First-principles data

| Formula | Symmetry | System | Theory | Remark | Result | observed |
|---|---|---|---|---|---|---|
| Y3Sc4InN8 | Pmmm, no. 47 | neutral Y antisite on the Sc site (Y_Sc), relative to the pure elements, supercell of 32 atoms | DFT-PBE | doubtful: it includes the strain energy of another functional's geometry | formation energy E_f 0.5 eV | - |
| TiAgAl2 | P4/mmm, no. 123 | (110) surface, 6.1 Å thick layer | DFT-PBEsol | - | density of states within about 0.2 eV of the Fermi energy 0.905 states/eV per atom | - |
| Mo2As2O | R-3m, no. 166 | (0001) surface, 12.6 Å thick layer | DFT-r2SCAN | - | work function 4.8 eV | - |
| WTiSi2 | P-6m2, no. 187 | (010) surface, 7.4 Å thick layer | DFT-r2SCAN | - | work function 3.9 eV | - |
| W2SSe3 | C2/m, no. 12 | - | r2SCAN+D3(BJ) | - | theoretical band-gap energy 1.1 eV | - |
| WMoSe4 | Cc, no. 9 | nanosheet, 1-layer | PBE+D3(BJ) | - | enthalpy of formation -0.5 eV/atom | - |
| Al2PAs | R3m | (11-20) surface, 7.9 Å film | DFT-HSE06 | - | theoretical Eg^dir 2.283 eV | - |
| α-GeTe | - | (11-20) surface, 10.6 Å thick layer | DFT-r2SCAN | - | ionization potential (IP) 5.0 eV | - |
| ZrTiO4 | Pc, no. 7 | (010) surface, 9.8 Å thick layer | DFT (LDA) | - | mean NN distance 1.881 Å; height difference between the highest and lowest nuclei in the film 9.499 Å; shortest interatomic distance 1.762 Å | - |
| HfTiSi2 | Pmc21, no. 26 | - | DFT-PBE | - | density of states within about 0.2 eV of the Fermi energy 0.280 states/eV per atom | - |
| ZnWO4 | P2/c | (001) surface, 7.5 Å film | DFT-PBEsol | doubtful: it includes the strain energy of another functional's geometry | specific surface energy 1.4 J m-2 | - |
| MgZnO2 | P3m1, no. 156 | - | HSE06+D3(BJ) | - | theoretical band-gap energy 3.4 eV | Mg0.5Zn0.5O (alloy): band gap 4.5 eV (film, metastable solid solution) |
| W6Mo | R-3, no. 148 | (11-20) surface, 11.9 Å thick layer | MACE-MPA-0 (machine-learned potential) | - | specific surface energy 3.5 J m-2 | - |
| chalcopyrite ZnSiP2 | I-42d | (110) surface, 7.6 Å film | DFT (LDA) | - | conduction band minimum below the vacuum level 4.8 eV | - |
| In4Se3S | C2/m, no. 12 | - | DFT (LDA) | - | theoretical band-gap energy 0.3 eV | - |
| CsCl-type RuSi | - | (110) surface, 10.3 Å thick layer | DFT-PBEsol | - | work function 5.0 eV | - |
| MoSi2C3 | Imm2, no. 44 | (010) surface, 9.6 Å thick layer | DFT-PBEsol | - | density of states within about 0.2 eV of the Fermi energy 0.354 states/eV per atom | - |
| quartz (SiO2) | P3121, no. 152 | (0001) surface, 7.4 Å thick layer | DFT-PBEsol | - | conduction band minimum below the vacuum level 4.9 eV | SiO2 (amorphous): electron affinity 0.9 eV (298 K) |
| H4MgMnO4 | - | nanosheet | DFT-HSE06 | not the ground state | maximum local spin moment 4.594 μ_B | - |
| TiNbCu2 | P4mm | - | WC | - | density of states within about 0.2 eV of the Fermi energy 0.543 states/eV per atom; average band velocity magnitude at EF 3.541 10⁵ m/s | - |
| CdHgSTe | P3m1, no. 156 | - | HSEsol | - | theoretical band-gap energy 0.0 eV | - |
| TiSiC2 | P63mc | (11-20) surface, 4.8 Å film | DFT-PBEsol | - | mean NN distance 1.873 Å; height difference between the highest and lowest nuclei in the film 3.389 Å; shortest interatomic distance 1.798 Å | - |
| R8 Sn | - | (11-20) surface, film thickness: 7.0 Å, termination: H | DFT-PBEsol | - | conduction band minimum below the vacuum level 4.0 eV | - |
| TiMo2Co2Si3 | Cmcm, no. 63 | - | RPBE | doubtful: it includes the strain energy of another functional's geometry | mixing enthalpy with respect to Cmcm Ti3Co2Si3 and Cmcm Mo3Co2Si3 -58.95 meV per atom | - |
| GeSi2 | C2/m, no. 12 | - | DFT-PBEsol | - | a-axis length 12.92 Å; unit-cell edge length b 3.908 Å; c-axis length 5.510 Å | - |
| rock-salt AgCl | Fm-3m | (001) surface, 11.2 Å film | DFT (LDA) | - | ionization potential (IP) 5.9 eV | AgCl (Fm-3m): ionisation energy 6 eV (photoemission threshold) |
| NiAs-type PtBi | P63/mmc | (10-10) surface, 3.8 Å film | DFT-PBEsol | - | work function 4.7 eV | - |
| As2Se3 | - | nanosheet | DFT-HSE06 | - | conduction band minimum below the vacuum level 4.5 eV | - |
| SnSi5C6 | P3m1, no. 156 | - | r2SCAN+D3(BJ) | doubtful: it includes the strain energy of another functional's geometry | enthalpy of formation -0.1 eV/atom | - |
| Ta2GeSi3 | C2, no. 5 | - | DFT-r2SCAN | - | theoretical band-gap energy 0.0 eV | TaGe0.5Si1.5 (alloy): band gap 0 eV (metallic, no gap) |
| SiGe | I-4m2 | C substituting for Ge (next to 2 Ge and 2 Si), under -0.8% of biaxial strain in the (001) plane, 1 in 15 | DFT-PBEsol | - | a-axis length 3.891 Å; c-axis length 16.35 Å; mean distance between the dopant and its 4 nearest neighbours 2.027 Å; per-atom volume change ΔV/V0 -2.702 % | - |
| MgLuYAl | F-43m, no. 216 | - | DFT-PBEsol | - | lowest ω_opt(Γ) (< 0 if imaginary) 130.8 1/cm | - |